tetragonal TiNiBe2 [P4/mmm, no. 123] by r2SCAN -> cell volume per atom 11 Å^3/atom
rhombohedral Hf2CS [R-3m, no. 166] by r2SCAN -> cell volume per atom 15 Å^3/atom
hexagonal LiSnP [P6_3mc, no. 186] by r2SCAN -> cell volume per atom 23 Å^3/atom
hexagonal Y2TlC [P6_3/mmc, no. 194] by r2SCAN+rVV10 -> cell volume per atom 23 Å^3/atom
orthorhombic LaCu3Al2 [Cmmm, no. 65] by r2SCAN -> cell volume per atom 17 Å^3/atom
orthorhombic SrMgSi [Pnma, no. 62] by r2SCAN -> cell volume per atom 25 Å^3/atom
AgCd2NbF6 [P-31m] by vdW-DF3-opt2 -> cell volume per atom 16 Å^3/atom
trigonal Os2PtB [P-3m1, no. 164] by r2SCAN -> cell volume per atom 13 Å^3/atom